Simulation summary

PBE predicts that Cd1 O3 Sn2 (space group #12) (+2.4% uniaxial strain along [010], other dimensions held) has a hole effective mass (harmonic mean over directions) of 2.294 m_0, a strain energy of 4.497 meV/atom and a uniaxial stress σ (positive in tension) of 3.158 GPa. r²SCAN predicts that H2 K1 Rb1 (space group #123) has a hole effective mass (harmonic mean over directions) of 1.019 m_0. PBE predicts that Al1 In2 N3 (space group #119) has a hole effective mass (harmonic mean over directions) of 0.165 m_0. RPBE predicts that Al1 Ca2 O6 Ta1 (space group #87) (at 12 GPa) (remark: doubtful) has a hole effective mass (harmonic mean over directions) of 2.041 m_0. PBE predicts that Pb4 S1 Se2 Te1 (space group #156) has a hole effective mass (harmonic mean over directions) of 0.627 m_0, a C11 of 37.53 GPa, a C12 of 40.46 GPa, a C13 of 19.42 GPa and a C33 of 22.17 GPa. PBEsol gives Al2 In1 O6 Sc1 (space group #155) (R32 order with 100% unlike pairs) (remark: doubtful) a hole effective mass (harmonic mean over directions) of 1.737 m_0. r²SCAN gives LuBi2O4Cl (space group P4/mmm) a hole effective mass (harmonic mean over directions) of 0.903 m_0, a Hill shear modulus of 44.28 GPa, a Hill-averaged Young's modulus of 112.5 GPa, a C11 of 190.6 GPa and a C12 of 105.2 GPa. LDA gives Br1 I2 Pb1 Rb1 (space group #123) (at 1 GPa) a hole effective mass (harmonic mean over directions) of 0.122 m_0. PBEsol predicts that GaAlP2 (space group R3m) (+2.4% shear strain between [0001] and [1-100]) has a hole effective mass (harmonic mean over directions) of 0.281 m_0, a strain energy of 1.434 meV/atom and a shearing stress (τ) of 0.927 GPa. LAK gives a two-dimensional structure of Ag1 I2 In1 (remark: doubtful) a hole effective mass (harmonic mean over directions) of 0.812 m_0. PBE+D3(BJ) predicts that Rb2CaH2Cl2 (space group P4/mmm) (remark: doubtful) has a hole effective mass (harmonic mean over directions) of 2.046 m_0. PBE predicts that InGaAl2N4 (space group Pm) has a hole effective mass (harmonic mean over directions) of 0.544 m_0. PBEsol gives Ga1 In1 O3 (space group #148) (-2.4% uniaxial strain along [1-100]) (remark: doubtful) a hole effective mass (harmonic mean over directions) of 1.418 m_0. PBE predicts that Tl2ZnZrS4 (space group C2/m) (+1% biaxial strain in the (001) plane) has a hole effective mass (harmonic mean over directions) of 0.730 m_0, a strain energy of 0.963 meV/atom and a mean in-plane stress σ<sub>∥</sub> (positive = tensile) of 0.673 GPa. LDA predicts that Ca2 F8 Ge1 Sn1 (space group #99) (remark: doubtful) has a hole effective mass (harmonic mean over directions) of 2.610 m_0. PBE gives S2 Sc1 Tl1 (space group #194) (+1.2% biaxial strain in the (10-10) plane) a hole effective mass (harmonic mean over directions) of 0.354 m_0, a strain energy of 2.008 meV/atom and a mean in-plane stress σ<sub>∥</sub> (positive = tensile) of 1.197 GPa.